Simulation summary

- bare Au(111) substrate, ordered monolayer of the carboxylic acid C13H10O2 (R-COOH → RCOO* + ½ H2, R = biphenyl-4-yl), grafting density 3.92 molecules/nm², 2 per simulation cell: r2SCAN+rVV10 on rev-vdW-DF2 geometries (remark: not checked against measurements; without the herringbone reconstruction) monolayer formation energy per molecule from the uncoated substrate and the vapor (negative values favorable) -0.42 eV, surface work function prior to functionalisation 5.30 eV
- Ge(111) saturated with one H on every outermost Ge atom, reaction Ge-H* + ZnEt2 → Ge-ZnEt* + C2H6 (ligand exchange on a hydrogen-ended surface), 1.25 nm² slab cell: ωB97M-V//r2SCAN+rVV10 with a CCSD(T) cluster correction (remark: not checked against measurements) activation energy with respect to the adsorbed reactant 1.30 eV, transition-state energy relative to the separated reactants 0.83 eV, reverse activation energy from the adsorbed products 2.34 eV, overall energy barrier including desorption (largest rise from any state to a later one) 1.30 eV
- zincite (zinc oxide), Zn-site Sr (SrZn), isotropic average, with 1e20 neutral defects per cm³: PBEsol (partly with r2SCAN force constants) + T-matrix and Boltzmann transport (remark: the same calculation in r2SCAN missed its lab check) κ<sub>lat</sub> at 300 K with the defects modeled as pure mass disorder 44.7 W/(m K), phonon thermal conductivity at 300 K with defect-induced force-constant changes but no mass difference 30.9 W/(m K)
- gas-phase reaction Ta(OH)Cl<sub>4</sub> + H<sub>2</sub>O → Ta(OH)<sub>2</sub>Cl<sub>3</sub> + HCl: transition-state theory with Eckart tunneling on CCSD(T)//ωB97X-D3(BJ) (remark: the same calculation in ωB97M-V missed its lab check on rates; its basis overbinds saddles with such heavy atoms, so the barrier is probably too low) log10 k at 100 °C (high-pressure limit, k in cm³ molecule⁻¹ s⁻¹) -14.4, log10 k at 200 °C (high-pressure limit, k in cm³ molecule⁻¹ s⁻¹) -14.2, log10 k at 300 °C (high-pressure limit, k in cm³ molecule⁻¹ s⁻¹) -14.1, log10 k at 400 °C (high-pressure limit, k in cm³ molecule⁻¹ s⁻¹) -13.9
- reaction Hf(NH2)(Cp)* + H* → Hf(NH2)* + CpH* on Hf/N-terminated HfN(100): r2SCAN+rVV10//rev-vdW-DF2 (remark: this method puts whole depositions too far uphill) surface reaction energy ΔE, each adsorbate in its own cell 1.87 eV
- ZrO<sub>2</sub>:Be (Pca2₁, 3.12% cation-site substitution, 1.56% of O sites vacant for charge balance), ε<sub>xx</sub> = ε<sub>yy</sub> = -2% referred to the polar phase's (111) plane, this phase's own lowest-energy orientation, one SQS realization, Zr<sub>31</sub>BeO<sub>63</sub>: GGA-PBEsol (remark: not checked against measurements) calculated energy band gap (counting any defect levels) 3.5 eV
- aminated monoclinic HfO2(001), with 3.8 bridging NH2 and 3.8 bridging OH per nm², band of the rock of CH3 bonded to Si (the 3rd highest in wavenumber of 3 such; one mode per cell) at the reacting site after the step N-H* + SiMe3(NMe2) → N-SiMe3* + HNMe2, 1.1 nm² cell: GGA-PBEsol (remark: not checked against measurements; the product may have lower forms) IR intensity per cell with the field normal to the surface 0.0 km/mol
- In-Ga-Zn oxide (amorphous, 10:1:1 metal atomic ratio), O atom (neighbours Ga at 1.85 Å (which has 4 O), Zn at 2.07 Å (5 O), In at 2.12 Å (4 O); 3.01 Å from the defect) at an O vacancy (charge 0; the missing O was bonded to 3 In and 1 Ga; nearest metals Ga at 1.7 Å, In at 1.9 Å, In at 2.4 Å, In at 2.9 Å and In at 3.5 Å): LAK with a full core hole on r2SCAN geometries (remark: such values missed their lab check; a learned potential made the glass) O K-edge absorption onset shift relative to the same atom without the defect -0.30 eV, E<sub>centroid</sub>(with defect) − E<sub>centroid</sub>(without defect) for the same atom's O K-edge absorption 0.05 eV
- (01-12) surface of α-AlF<sub>3</sub> at its hexacoordinate site, reaction AlBr2* + F* → Al vacancy + AlFBr2(g) at a top Al atom (originally bonded to 6 F), lateral cell area of 1.92 nm²: HSE06-D3(BJ)//r2SCAN+rVV10 (remark: not checked against measurements; a state may be metastable) E<sub>des</sub>(etch product) 4.57 eV
- In-Ga-Zn oxide (amorphous, 3:1:1 metal atomic ratio), O atom (bonded to 2 In, 1 Ga and 1 Zn; to 2 In and 1 Ga without the defect; 2.43 Å from the defect) at an O vacancy with one H 2.9 Å away (charge -1; as H on metal; the missing O was bonded to 2 In, 1 Ga and 1 Zn; the metals nearest to the vacant site are In at 1.4 Å, Ga at 1.7 Å, In at 2.5 Å, Zn at 2.5 Å and In at 3.6 Å): r²SCAN (remark: such values missed their lab check; a learned potential made the glass; metals trap two of the electrons, and in HSE06 such forms are almost never as stable as charge +1; the sign means little, as η is near 1) NQCC C_Q for ¹⁷O 3.43 MHz, η (EFG) 0.94
- the gas-phase ligand exchange SnCl2 + SiH(CH3)3 → SnHCl + SiCl(CH3)3: transition-state theory with Eckart tunneling on ωB97M-V//ωB97X-D3(BJ) (remark: not checked against measurements) log10 k at 100 °C (high-pressure limit, k in cm³ molecule⁻¹ s⁻¹) -23.8, log10 k at 200 °C (high-pressure limit, k in cm³ molecule⁻¹ s⁻¹) -21.9, log10 k at 300 °C (high-pressure limit, k in cm³ molecule⁻¹ s⁻¹) -20.7, log10 k at 400 °C (high-pressure limit, k in cm³ molecule⁻¹ s⁻¹) -19.8
- cubic SrTiO<sub>3</sub> (Pm-3m) with Mo at 6.25% of the Ti positions and a dopant density of 1.0 × 10²¹ /cm³, periodic array of neutral dopants, at the undoped r2SCAN lattice, site symmetry m-3m, no spin-orbit coupling: r²SCAN (remark: not checked against measurements; another form is close in energy, and other methods may prefer it; its carriers are neither clearly free nor bound) host-core-aligned shift of the valence band maximum (VBM) with doping -0.057 eV, unfolded weight at the valence band edge E<sub>v</sub> 99 %, projection of the VBM state onto Mo 0.0 %, energy of the minority-spin valence band edge relative to the majority-spin edge -0.002 eV